DFT results

Crystal & Case & Functional & Remark & Result \\
\hline
bare TiN(100) slab & reaction C3H7O* + H2 → iPrOH + H* at a full inhibitor layer of isopropanol (bound by iPrOH → C3H7O* + ½ H2; 5.0 per nm²), cell footprint 1.78 nm², gas pressure set to 10 Pa & transition-state theory on optB88-vdW//r²SCAN+rVV10 & r2SCAN+rVV10 missed its lab check on layers' densities and losses; the reference surface relaxed to a lower form & Arrhenius activation energy of the gaseous product's desorption step, 250 °C 0.98 eV; common logarithm of k_des in s⁻¹ for the volatile product at 250 °C 9.2; log10 of the probability of reaction per gas-surface collision at 250 °C -14.3 \\
amorphous HfO2 with 6.7 OH per nm² & reaction O-H* + MoO2Cl2 → O-MoO2Cl* + HCl at a full inhibitor layer of bis(dimethylamino)dimethylsilane (bound by SiMe2(NMe2)2 + H* → SiC4H12N* + C2H7N; 1.7 per nm²), 1.19 nm² cell, gas at 10 Pa & transition-state theory on r²SCAN+rVV10 & not checked against measurements; a structure isn't fully relaxed; from a constrained structure, not a true saddle; one patch of a glass that a learned potential made; with estimated vibrations & kB T² d ln k/dT for the reaction from the adsorbed state at 400 °C 0.82 eV; log10(A / s⁻¹) for the reaction from the adsorbed state at 400 °C 13.2; lg(k/s⁻¹) for the reaction starting from the adsorbed state, 400 °C 7.1; log10 kr (reverse reaction, kr in s⁻¹) at 400 °C 12.5; log10 of the probability of reaction per gas-surface collision at 400 °C 0.0 \\